{"compound": "In3Al2P4Sb", "space_group": "R3m", "system": "on the lattice of In3Al2As4Sb", "method": "r²SCAN+SOC", "calculated band gap [eV]": 0.00}
{"compound": "TiSnPt2S7Te", "space_group": "Cm", "method": "MACE-MPA-0+D3(BJ) (machine-learned potential)", "polycrystalline shear wave velocity [km s⁻¹]": 1.907, "elastic Debye temperature θ_D [K]": 231.2}
{"compound": "K2TiRuO6", "space_group": "Fm-3m", "method": "DFT-PBEsol", "softest optical mode frequency at q = 0 (negative if unstable) [cm⁻¹]": 186.7, "electron-phonon coupling constant λ": 0.224, "conduction-electron mean free path at 300 K [nm]": 8.174}
{"compound": "MnBeZn2O4", "space_group": "I-42m", "system": "with the lattice vectors of MgBeZn2O4", "method": "WC", "magnetic moment per atom [μB per atom]": 0.62}
{"compound": "Li2PdGa", "space_group": "F-43m", "method": "DFT-HSE06", "mean atomic volume [Å³ per atom]": 13.9}
{"compound": "MgGa2O4", "space_group": "Cmcm", "method": "DFT-r2SCAN", "softest optical mode frequency at q = 0 (negative if unstable) [cm⁻¹]": 55.57}
{"compound": "PdIn", "space_group": "P63/mmc", "method": "HSEsol+SOC", "calculated band gap [eV]": 0.00, "experimental value": "PdIn (B2, Pm-3m): band gap 0 eV (a metal, no gap)"}
{"compound": "CsLuSTe", "space_group": "R3m", "method": "PET-OMat-S (machine-learned potential)", "elastic stiffness coefficient c44 [GPa]": 20.31, "Poisson's ratio (Voigt–Reuss–Hill average)": 0.247, "v_L (polycrystal) [km s⁻¹]": 3.251, "polycrystalline shear wave velocity [km s⁻¹]": 1.885, "elastic Debye temperature θ_D [K]": 194.0}
{"compound": "ordered CuAl0.5Ga0.5Cl4", "space_group": "C2", "method": "optB88-vdW", "remark": "doubtful: it relaxed to a cell whose proportions differ from the given one's by over 8%", "enthalpy of formation [eV per atom]": -1.29}
{"compound": "MoHf2C3", "space_group": "P3m1", "method": "DFT-PBEsol", "remark": "without LO-TO splitting", "ω_max(Γ) [cm⁻¹]": 711}
{"compound": "ScPtRhIn", "space_group": "F-43m", "method": "DFT-r2SCAN", "remark": "without LO-TO splitting", "ω_max(Γ) [cm⁻¹]": 228}
{"compound": "TiTe2", "space_group": "I4/mmm", "method": "SCAN+rVV10", "magnetic moment per atom [μB per atom]": 0.47}
{"compound": "Zn2SnSiN4", "space_group": "I-4", "system": "-2% biaxial strain in the (001) plane", "method": "DFT-r2SCAN", "remark": "without LO-TO splitting", "ω_max(Γ) [cm⁻¹]": 813}
{"compound": "RbCu3O2", "space_group": "P-3m1", "method": "DFT-r2SCAN", "harmonic average of the effective mass of holes over crystal directions [mₑ]": 0.837}
{"compound": "CsZn4P2As", "space_group": "P4/mmm", "system": "with the lattice vectors of CsCd4P2As", "method": "DFT-HSE06", "electronic DOS in a window of about ±0.2 eV centered on the Fermi energy [states/eV per atom]": 0.104}
{"compound": "ordered AlSb0.75As0.25", "space_group": "P-43m", "method": "PET-OMat-S+D3(BJ) (machine-learned potential)", "VRH shear modulus G [GPa]": 30.28, "polycrystalline Young's modulus (Hill) [GPa]": 77.43, "highest Γ-point phonon frequency of the simulation cell [cm⁻¹]": 352.7, "energy of mixing ΔE_mix (reference states: AlAs and AlSb, both in space group F-43m) [meV per atom]": 20.12, "Poisson's ratio (Voigt–Reuss–Hill average)": 0.279, "Vickers hardness (empirical model) [GPa]": 4.572}
{"compound": "SrLa2PbO6", "space_group": "R-3", "method": "DFT-PBEsol", "m_e* [mₑ]": 0.60}
{"compound": "NaKSe", "space_group": "R-3m", "method": "MACE-MPA-0 (machine-learned potential)", "enthalpy of formation [eV per atom]": -0.67}
{"compound": "Nb2AsP", "space_group": "R3m", "system": "on the lattice of Hf2AsP", "method": "DFT-PBEsol", "remark": "doubtful", "Drude plasma energy ħω_p along the c axis [eV]": 5.711, "ρ_0 × λ (∥ c) [10⁻¹⁶ Ω m²]": 7.150}
{"compound": "Ga2Al2PBi3", "space_group": "R3m", "system": "with the lattice vectors of Ga2Al2PSb3", "method": "DFT-PBEsol", "calculated band gap [eV]": 0.00}
{"compound": "BeCuAs", "space_group": "R-3m", "method": "DFT-r2SCAN", "calculated band gap [eV]": 0.75}
{"compound": "beta-InCl", "method": "DFT-PBEsol", "remark": "without LO-TO splitting", "ω_max(Γ) [cm⁻¹]": 132}
{"compound": "Ba2Ag3Ga", "space_group": "Pmm2", "method": "DFT-r2SCAN", "mass per unit volume [g cm⁻³]": 6.307, "mean NN distance [Å]": 2.972, "unit cell dimension a [Å]": 4.421, "unit-cell edge length b [Å]": 4.823, "lattice parameter c [Å]": 8.249, "mean Ag-site bond distance (CN = 3) [Å]": 2.798}
{"compound": "L11 PtCu", "space_group": "R-3m", "system": "at 3 gigapascals", "method": "DFT-PBEsol", "remark": "without LO-TO splitting", "ω_max(Γ) [cm⁻¹]": 253}